compound; symmetry; functional; formation energy [eV/atom]; experiment
As3CsZn4; P4/mmm, #123; DFT (r2SCAN); -0.41; -
ThPt2B2C; I4/mmm; DFT (r2SCAN); -0.71; -
inverse weberite ZnFeF5·2H2O; -; r2SCAN+U; -1.93; -
thallium(I) orthoborate; P63/m, #176; DFT (r2SCAN); -1.45; -
AgPRb2S4; P-1, #2; r2SCAN+rVV10; -0.90; -
pyrite-type platinum pernitride; -; DFT (r2SCAN); 0.35; -
manganese thiochromite; C2/m, #12; DFT (r2SCAN); -1.08; -
Ca6ZrO8; Fm-3m; DFT (r2SCAN); -3.33; -
gallium(II) sulfide; C2/m, #12; r2SCAN+rVV10; -0.74; GaS (P63/mmc): formation enthalpy = -209.3 kJ/mol (298 K)
Ba2TeF2; I4/mmm; r2SCAN+rVV10; -3.40; -
CsCuNpS3; Cmcm, #63; r2SCAN+rVV10; -1.55; -
MgS2; Pa-3, #205; DFT (r2SCAN); -1.11; -